DFT results

AM05 predicts that L12 Cu3Ag has a D(E) averaged from about 0.2 eV below to about 0.2 eV above E_F of 0.276 states/eV per atom, a polycrystalline shear modulus in the Voigt-Reuss-Hill approximation of 52.01 GPa, an E_VRH of 140.7 GPa, an elastic stiffness coefficient c11 of 184.6 GPa, an elastic stiffness coefficient c12 of 145.9 GPa and a Hill-averaged Poisson ratio of 0.352. DFT (PBEsol) predicts that SnHfO4 (I41/a) (remark: without LO-TO splitting) has a highest optical phonon frequency at Γ of 718 cm⁻¹. RPBE gives ReNiBi (F-43m) (remark: doubtful: differences from other cells or methods may come from unequal k-meshes, smearings or other settings) a lowest q = 0 optical phonon frequency ν_opt (minus sign if imaginary) of 113.5 cm⁻¹. r2SCAN+rVV10 gives an atomically thin sheet of CdNiCl4 a largest single-site spin moment (m_max) of 1.614 Bohr magnetons.